Calculated properties

1. TiWAl6 (C2/m), neutral titanium on the aluminum site (TiAl) (next to 8 Al, 2 Ti and 2 W), supercell of 24 atoms: DFT-r2SCAN mean outward shift of the defect site's first shell of neighbours 0.011 Å, largest shift of a host atom 0.107 Å